DFT results

According to DFT (r2SCAN), gallium arsenide (space group F-43m) (pure shear stress on the (111) plane in the [1-10] direction) has a shortest Ga–As bond length at peak stress among bonds present in the unstrained crystal of 2.42 angstrom and a d_max(Ga–As) at peak stress over pairs that are neighbors at zero strain of 2.55 angstrom.